Calculated properties

Within SevenNet-0 (machine-learned potential), the (111) surface of Ni6In2N (Fm-3m) (4.3 Å film) is found to have a surface energy per unit area of 0.8 J/m^2.

Within EAM (force field), the (110) surface of TaPd2Cu (P4/mmm) (4.0 Å film) is found to have a surface energy per unit area of 1.6 J/m^2.

Within r²SCAN, Pt<sub>5</sub>NiCu<sub>4</sub> (110) (P4/mmm, tetragonal) (7.7 Å thin film) (remark: doubtful) is found to have a surface energy per unit area of 2.1 J/m^2.

TiSiGe (010) (Fdd2, orthorhombic) (10.8 Å thin film) was studied in r²SCAN, where its surface energy per unit area equals 1.8 J/m^2.

Mg<sub>2</sub>Rh<sub>2</sub>Al (100) (P4/mbm, tetragonal) (12.6 Å thin film) was studied in HSE06 (remark: doubtful: it includes the strain energy of another functional's geometry), where its surface energy per unit area equals 1.9 J/m^2.

VMo (110) (Pm-3m, cubic) (8.6 Å thin film) was studied in LDA (VWN) (remark: doubtful: it includes the strain energy of another functional's geometry), where its surface energy per unit area equals 3.1 J/m^2.

CsOsNO<sub>3</sub> (010) (Pnma, orthorhombic) (3.6 Å thin film) was studied in HISS+SOC (remark: doubtful: it includes the strain energy of another functional's geometry), where its surface energy per unit area equals 0.1 J/m^2.

Ag<sub>3</sub>Te (0001) (P6<sub>3</sub>/mmc, hexagonal) (9.5 Å thin film) was studied in r2SCAN+SOC (remark: doubtful: it includes the strain energy of another functional's geometry), where its surface energy per unit area equals 0.6 J/m^2.